DFT results

r2SCAN on HSE06 geometries predicts that the Bi-S pair (Bi_Ge–S_Ge) in diamond-cubic germanium [No. 227] (experimental lattice parameters, q = 0, S = 1/2, approximately Cs symmetry) (remark: this charge is never the stable one; sensitive to the k-mesh) has a summed spin population Σρ(Bi) of 0.02 electrons, a summed spin population Σρ(Ge) of 0.85 electrons and a summed spin population Σρ(S) of 0.13 electrons.
HSE06 gives Bi on Si's site next to S on Si's site in diamond cubic Si [Fd-3m] (charge 0, spin 1/2, about Cs symmetry) (remark: probably depends on the cell's size) a summed spin population Σρ(Bi) of 0.01 electrons, a summed spin population Σρ(S) of 0.04 electrons and a summed spin population Σρ(Si) of 0.96 electrons.